DFT results

CuSbS₃ [R3̄] | r2SCAN+rVV10 | mean phonon frequency (Cu): 143 cm-1 | mean phonon frequency (Sb): 145 cm-1 | mean phonon frequency (S): 256 cm-1
beta′-molybdic oxide [P2₁/c], holes in the valence band | HSE06+SOC | Seebeck coefficient at 600 K (doping 1e+18 per cm³): 773 μV/K | Seebeck coefficient at 600 K (doping 1e+19 per cm³): 574 μV/K | Seebeck coefficient at 600 K (doping 1e+20 per cm³): 376 μV/K | Seebeck coefficient at 600 K (doping 1e+21 per cm³): 178 μV/K
Rb₂PtTe₂ [Immm], at 300 K | r2SCAN+rVV10 | lattice thermal conductivity within one 100 nm grain (a): 2.5 W/(m K) | lattice thermal conductivity within one 100 nm grain (b): 0.76 W/(m K) | lattice thermal conductivity within one 100 nm grain (c): 0.83 W/(m K)
ordered Hg₀.₅Zn₀.₅S [I4̄2d] | HSE06+SOC | undoped conductivity over relaxation time (a, 900 K): 0.00025 ×10¹⁸ per Ω m s | undoped conductivity over relaxation time (c, 900 K): 0.00024 ×10¹⁸ per Ω m s